DFT results

| compound | system | functional | shortest distance from the central tungsten atom to a ligand oxygen atom [Å] | max. central atom-ligand distance d(W-O) [Å] | W–Cl distance (center to ligand) [Å] | minimum Cl-W-Cl angle [degrees] | widest angle at tungsten between two W–Cl bonds [degrees] | Cl-W-O bond angle (min.) [degrees] |
|---|---|---|---|---|---|---|---|---|
| gaseous WOCl4(thf)⁻ | doublet, anion of: tetrachlorooxo(tetrahydrofuran)tungsten | ωB97X-D3(BJ) | 1.672 | 2.416 | 2.384 | 88 | 161 | 80 |